Within HSE06 ΔSCF on r²SCAN geometries, a hydroxyl's O at interstitial H (charge -1; with two electrons trapped on metals) in amorphous In-Ga-Zn oxide (In:Ga:Zn = 2:2:1) (remark: a learned potential made the glass; some sites may ionize in a larger cell; some sites aren't minima in HSE06; some sites include a lasting rearrangement of the glass; most sites are probably less stable than at charge +1) is found to have a scatter (1σ) of the core-level O 1s binding-energy shift (over 33 sites) of 0.51 eV.